Calculations on the formation of SiH3* and hfac* from SiH3OC(CF3)(CHC(CF3)(O))* on the (111) facet of Cu (hfac: hexafluoroacetylacetonate) with optB88-vdW//rev-vdW-DF2 (remark: not checked against measurements) yield a ΔE of reaction with adsorbates at infinite separation of 0.21 eV.
With r2SCAN+rVV10, we obtain for polar orthorhombic (Pca21) ZrO2 with La on 6.25% of the cation sites and Mo on 3.12% of the cation sites (stress-free, one quasi-random Zr29La2MoO64 cell, single domain, axis 1 the long one and 3 along the polarization as counted from fluorite) (remark: not checked against measurements) a C44 of 81 GPa, a C55 of 73 GPa and a C66 of 109 GPa.
Calculations on the Rh_{Ti} defect in rock-salt CTi with RPBE (remark: not checked against measurements) yield an isotropic elastic dipole (positive for lattice expansion) of -0.6 eV.
Calculations on the monoclinic polymorph of HfO2 (space group P21/c) (clamped to the polar phase's (001) plane at +3% biaxial strain, in its own lowest orientation) with r2SCAN+rVV10 yield an effective CN of Hf of 6.7, an average first-shell bond length of Hf of 2.131 Å, an effective CN of O of 3.4 and an average first-shell bond length of O of 2.133 Å.
With HISS, we obtain for an interstitial O2 molecule in amorphous In-Ga-Zn oxide (In:Ga:Zn = 2:1:2) (remark: a learned potential made the glass; not checked against measurements, and a related check on crystals missed) a standard deviation of the transition level ε(0/-2) over void-adjacent sites of 0.24 eV, a standard deviation of the transition level ε(0/-1) over void-adjacent sites of 0.23 eV and a standard deviation of the transition level ε(-1/-2) over void-adjacent sites of 0.28 eV.
With ωB97X-D3(BJ), we obtain for gaseous TiCl4(CO)⁺ (doublet, cation of: carbonyltetrachlorotitanium) a maximum Cl–Ti–Cl valence angle of 123 degrees.
Calculations on heavily doped GaAs (F-43m) with 3.7% substitution of As by Si ([Si] = 8.1×10²⁰ cm⁻³) (periodic array of neutral dopants, at the undoped r2SCAN lattice, no spin-orbit coupling) with LAK on r2SCAN geometries (remark: not checked against measurements) yield a band velocity at EF normalised to the undoped value after correction for band folding by the dopant array of 1, a spectral weight of the unfolded band at the Fermi surface of 91 %, a fraction of the band's weight on silicon at the Fermi surface of 5.6 % and a band weight on replaced host atom (undoped, at FS) of 2.6 %.
Calculations on BC adsorbed on Al-terminated Al3Ta(110) with optB88-vdW//rev-vdW-DF2 (remark: the same calculation in rev-vdW-DF2 missed its lab check) yield a formation energy (gas-phase references: BH3, CH4, H2) of 1.54 eV.
With rev-vdW-DF2, we obtain for the reaction CH3C(O)CHC(CH2)O* → CH3C(O)CHCCH2* + O* on Si-terminated PtSi(011) (axes b < a < c) (remark: not checked against measurements; the surface itself rearranges) a ΔE of reaction with adsorbates at infinite separation of 0.16 eV.
With r2SCAN+rVV10, we obtain for coherently strained V on Ta(100) (1 monolayer) a work function, φ of 3.48 eV, a nearest-neighbor distance from the first layer to substrate Ta of 2.70 Å, an atoms-in-molecules (AIM) charge per atom of the first layer of 0.10 e, an unsigned Hirshfeld spin moment per atom in the outermost layer of 2.10 Bohr magnetons and a top-layer d-band center, εd − EF of 1.02 eV.
With r2SCAN, we obtain for the Mn_{Si} defect in diamond cubic Si in Fd-3m (in its lowest form at each charge) a defect relaxation volume in charge state -1 at EF = E_VBM of 3.6 Å³, a relaxation volume of the defect with charge -1, electron chemical potential at the CBM of 6.4 Å³, a (dE_f/dε_∥)_min over orientations, (001) biaxial strain, tension positive, q = -1, EF = E_VBM of -109 meV/%, an upper bound over defect orientations of the formation energy change per unit tensile biaxial strain in the (001) plane, charge -1, Fermi level at VBM of 13 meV/%, a strain derivative of the defect formation energy for uniaxial stress along [110] (tensile strain positive), charge state -1, EF at the VBM, minimum over defect orientations of -51 meV/% and an upper limit over orientations of the formation energy vs. tensile strain slope, uniaxial stress along [110], charge -1, Fermi energy at the valence band edge of 6 meV/%.
With a collision-limit estimate on ωB97M-V//PBE0-D3(BJ) with Lindemann falloff, we obtain for the gas-phase reaction PhEt → cyclo[C(CHCH3)CHCHCHCHCH] + H (PhEt: ethylbenzene) (remark: not checked against measurements) a log k upper limit (base 10, k in s⁻¹) at 300 °C and 100 Pa N2 of -16.3.